Computed values

1. MgCd3STe3 in No. 156, (11-20) slab, t_film = 11.1 Å: optB86b-vdW (remark: doubtful: it includes the strain energy of another functional's geometry) E_surf 0.30 J m⁻²